SrAl2Ge2 in I4/mmm / r²SCAN / volume 22 Å³/atom
monoclinic PdZr2Te4 in C2/m, monoclinic / r²SCAN+rVV10 / elastic stiffness C11 103 GPa / elastic stiffness C12 38.5 GPa / elastic stiffness C13 42.2 GPa / elastic stiffness C22 102 GPa / elastic stiffness C23 46.3 GPa / elastic stiffness C33 94.9 GPa
orthorhombic Cs2NiAs2 in Cmcm, orthorhombic / r²SCAN + spin-orbit coupling / spin splitting ΔEVB 0.00 meV / linear-in-k valence-band spin-splitting parameter 0.00 eV Å / CB spin splitting 0.00 meV / conduction-band spin-splitting constant α 0.00 eV Å
tetragonal Y5IrPd4 in P4/mmm, tetragonal / r²SCAN / reflectance at 450 nm 34 % / reflectance at 550 nm 47 % / reflectance at 633 nm 58 % / reflectance at 650 nm 59 %
orthorhombic MgSeO3 in Pnma, orthorhombic / r²SCAN + spin-orbit coupling / r2SCAN gap with SOC 5.09 eV
monoclinic CeNdBr5 in P21/m, monoclinic / r²SCAN+rVV10 / effective mass of electrons along the crystallographic b axis 5.1 m₀ / electron effective mass me* at 11° from a 46 m₀
monoclinic Na2TeO4 in P21/c, monoclinic / r²SCAN / Te–O nearest-neighbor distance 1.83 Å / Na–O nearest-neighbor distance 2.24 Å
tetragonal La2Pd3PtGe4 in P-4m2, tetragonal / r²SCAN / DOS(EF) (with SOC) 0.55 per eV per atom
TeBr4 in C2/c / r²SCAN+rVV10 / effective mass of electrons 1.60 m₀
tetragonal TiV5Mo4 in P4/mmm, tetragonal / r²SCAN / electronic density of states at the Fermi level N(EF) 0.89 per eV per atom
Ca2CuSi in R3m / r²SCAN+rVV10 / mean Ca Bader volume 27.6 Å3 / mean Cu Bader volume 22.1 Å3 / mean Si Bader volume 30.5 Å3
K4Y3PaS8 in R-3m / HSE / calculated Eg 0.0 eV